compound  symmetry  case  functional  result
CsKAg2Cl4  #82  -  r2SCAN+rVV10  volume 29 Å³/atom
CsTi2OTe2  P4/mmm  -  DFT (r2SCAN)  largest atomic moment 0.67 μB; magnetisation 0.00 T; size of the spin polarisation at Fermi level 0.0 %; lead of parallel spins over the best other order -41 meV per magnetic atom
La2RuVO6  #14  -  DFT (r2SCAN)  formation energy -2.9 eV/atom
KAgO2  #63  -  DFT-PBE  density 3.69 g/cm³; energy above competing phases -47 meV/atom; cohesive energy 3.11 eV/atom
LiNiVF6  #102  -  r2SCAN+U  largest atomic moment 1.75 μB; magnetisation 0.00 T; lead of parallel spins over the best other order -14 meV per magnetic atom
lutetium(III) telluride  #70  -  DFT (r2SCAN)  volume 33 Å³/atom
BaPd4Ge4  I422  compare: mixture  PBEsol against the same mixture  energy in PBEsol above the mixture of its competing phases 37 meV per atom
Gd2MgSiO6  P21/c  -  DFT (r2SCAN)  bulk modulus 183 GPa
GdNbIr2Sb2  #122  -  DFT (r2SCAN)  calculated least direct gap 1.00 eV
LiGeBO4  I212121  -  DFT (r2SCAN)  formation energy -2.1 eV/atom
Lu7Sc5O18  P21/c  -  hybrid DFT (HSE06)  volume 12 Å³/atom
Tl2CO3·H2O  Cm  -  DFT (r2SCAN)  net magnetic moment 0.0 μB/atom
Bi2ReO6F  #9  -  r2SCAN+rVV10  density 8.52 g/cm³; energy above competing phases 35 meV/atom; cohesive energy 4.81 eV/atom
Li2TiSnO5  #129  -  hybrid DFT (HSE06)  calculated band gap 5.1 eV
RbNiF4  #123  -  r2SCAN+U  calculated least direct gap 1.78 eV
Tl2PdI5Cl  Pc  -  r2SCAN+rVV10  density 6.46 g/cm³; energy above competing phases 12 meV/atom; cohesive energy 2.49 eV/atom
CrVO3  #14  -  r2SCAN+U  volume 10 Å³/atom
Ra2MnReO6  #164  -  DFT (r2SCAN)  formation energy -2.4 eV/atom
Hg3CdSe4  I-42m  -  hybrid DFT (HSE06)  calculated least direct gap 0.23 eV
CsVN2  #227  -  DFT-PBE  calculated least direct gap 0.58 eV
Ba2HfP2S  #164  -  r2SCAN+rVV10  density 5.66 g/cm³; cohesive energy 5.19 eV/atom
FeNiAl2  #123  -  DFT (r2SCAN)  bulk modulus 133 GPa
AgTaSe3  #62  -  r2SCAN+rVV10  formation energy -0.6 eV/atom
AgReF6  #148  -  hybrid DFT (HSE06)  calculated least direct gap 1.76 eV